Simulation summary

compound & symmetry & method & result \\
\hline
ErGa₆ & P4/nbm & r²SCAN & real permittivity ε′ at 633 nm -2.1; imaginary dielectric function ε_2(633 nm) 38 \\
Y₂IrB₆ & Pbam & r²SCAN & interband contribution to ε_2 at 3 eV 14; interband contribution to ε_2 at 5 eV 9.4 \\